First-principles data

Q: What does PET-OMat-S (machine-learned potential) give for the (010) surface plane of NiRhY3 (P21/m) (film thickness 5.9 Å)?
A: The E_surf is 0.99 J m⁻².

Task: estimate the HSE06 result for the (010) surface plane of BiIn3Te (P21/m) (film thickness 7.1 Å) (remark: doubtful: it includes the strain energy of another functional's geometry).
Answer: E_surf 0.17 J m⁻²

Task: estimate the GAM result for the (110) surface plane of CoZr4 (Ibam) (film thickness 10.9 Å) (remark: doubtful: it includes the strain energy of another functional's geometry).
Answer: E_surf 1.87 J m⁻²

Q: What does r2SCAN give for the (110) surface plane of chalcopyrite AGS (film thickness 12.0 Å) (remark: doubtful: it includes the strain energy of another functional's geometry)?
A: The E_surf is 0.44 J m⁻².

Q: What does r2SCAN+rVV10 give for the (010) surface plane of CrSrBaO4 (P21/m) (film thickness 8.7 Å) (remark: doubtful: it includes the strain energy of another functional's geometry)?
A: The E_surf is 0.73 J m⁻².

Q: What does r2SCAN give for the (100) surface plane of Mo4TaTi (Cmmm) (film thickness 8.9 Å)?
A: The E_surf is 2.83 J m⁻².

Task: estimate the PBEsol result for the (11-20) surface of Ti (R-3m) (5.8 Å film).
Answer: E_surf 2.05 J m⁻²
As measured, Ti (phase not stated) has a mean surface energy of 1.69 J/m² (solid-vapor, at the melting point).

Task: estimate the HSE06 result for the (010) surface plane of strontium mononitride (C2/m) (film thickness 9.3 Å) (remark: doubtful: it includes the strain energy of another functional's geometry).
Answer: E_surf 0.76 J m⁻²

Q: What does PBEsol give for the (100) surface plane of uranium boron carbide (Cmcm) (film thickness 5.4 Å)?
A: The E_surf is 3.03 J m⁻².

Q: What does PET-OMAD-S (machine-learned potential) give for the (11-20) surface plane of BiAlS2 (R-3m) (film thickness 10.5 Å)?
A: The E_surf is 0.47 J m⁻².

Task: estimate the CHGNet 0.3.0 (machine-learned potential) result for the (100) surface plane of NiAg2Sr2O2Se2 (I4/mmm) (film thickness 7.9 Å).
Answer: E_surf 0.57 J m⁻²

Q: What does optB88-vdW give for the (001) surface plane of AgW6 (C2/m) (film thickness 10.5 Å) (remark: doubtful: it includes the strain energy of another functional's geometry)?
A: The E_surf is 4.25 J m⁻².

Q: What does r2SCAN give for the (110) surface plane of AlIr2Mo (P4/mmm) (film thickness 8.0 Å)?
A: The E_surf is 2.96 J m⁻².

Task: estimate the HISS result for the (110) surface plane of LuRbFr2F6 (Fm-3m) (film thickness 6.8 Å) (remark: doubtful: it includes the strain energy of another functional's geometry).
Answer: E_surf 0.22 J m⁻²

Q: What does EAM (force field) give for the (001) surface plane of AlCu2 (I41/amd) (film thickness 11.1 Å)?
A: The E_surf is 1.37 J m⁻².

Q: What does PBEsol give for the (010) surface plane of Cd2Mg2S3Se (Cm) (film thickness 4.1 Å)?
A: The E_surf is 0.41 J m⁻².

Q: What does HSE06 give for the (11-20) surface plane of CuLaS2 (P3m1) (film thickness 10.1 Å)?
A: The E_surf is 0.51 J m⁻².

Task: estimate the r2SCAN+rVV10 result for the (010) surface of CuZn3Ga (Cmcm) (11.5 Å film).
Answer: E_surf 1.25 J m⁻²

Task: estimate the r2SCAN result for the (110) surface plane of Al2CuNi (Fm-3m) (film thickness 8.2 Å).
Answer: E_surf 1.47 J m⁻²

Q: What does PBEsol give for the (010) surface plane of Al6Cu2NiPt (Cm) (film thickness 8.3 Å)?
A: The E_surf is 1.48 J m⁻².

Task: estimate the r2SCAN result for the (100) surface of Mg4MnSTe4 (I-4) (19.7 Å film) (remark: doubtful: it includes the strain energy of another functional's geometry).
Answer: E_surf 0.70 J m⁻²

Q: What does HSE06 give for the (10-10) surface of Mg3Ru2PtSn3 (P-62m) (19.4 Å film) (remark: doubtful: it includes the strain energy of another functional's geometry)?
A: The E_surf is 1.15 J m⁻².

Q: What does r2SCAN give for the (010) surface of Ir5Pt (Cmmm) (11.6 Å film)?
A: The E_surf is 3.36 J m⁻².

Task: estimate the HSE06 result for the (10-10) surface plane of SnAgCl3 (R-3) (film thickness 4.1 Å).
Answer: E_surf 0.03 J m⁻²